Calculated properties

NaScSeS (R3m, no. 160)
functional: r2SCAN
B/G ratio: 1.48
longitudinal acoustic velocity: 5.34 km s⁻¹
shear-wave speed c_s: 3.18 km s⁻¹
average speed of sound: 3.52 km s⁻¹
Debye characteristic temperature: 377 K
theoretical minimum κ_L: 0.84 W m-1 K-1